{"compound": "Cs2TiBr6", "space_group": "Fm-3m", "method": "DFT-r2SCAN", "remark": "without LO-TO splitting", "highest optical phonon frequency at Γ [cm^-1]": 254}